| Crystal | Symmetry | Method | Remark | Formation enthalpy [eV per atom] |
|---|---|---|---|---|
| V-Cu compound VCu8 | I4/mmm | HSE06 | not the ground state; doubtful: it includes the strain energy of another functional's geometry | 0.1 |
| Ir-In compound IrIn5 | I4/mcm | BEEF-vdW | doubtful: it includes the strain energy of another functional's geometry | 0.0 |
| CaMg3Ti4O12 | Pm | HSE06 | - | -3.1 |
| Ti-In compound Ti2In5 | P4/mbm | r2SCAN+rVV10 | - | -0.3 |
| calcium magnesium sulfide (Ca2MgS3) | Immm | SevenNet-0 (machine-learned potential) | - | -1.9 |
| Zn4Si3GeO12 | P-1 | LDA | doubtful: it includes the strain energy of another functional's geometry | -2.3 |
| BaOsF6 | R-3m | HSE06 | - | -2.7 |
| Si4CGe3 | I-42m | r²SCAN | - | 0.1 |